| Formula | System | Theory | d_min(Zr-Cu) at the Zr solute [Å] | d_min(Zr-Al) at the Zr solute [Å] | V_Voronoi of the Zr solute [Å³] |
|---|---|---|---|---|---|
| zirconium substituted for aluminum at the (112)[11̄0] symmetrical tilt grain boundary in theta-CuAl₂ | most stable solute configuration, Γ = 1/0.83 atoms/nm² | r2SCAN | 2.72 | 2.80 | 16.9 |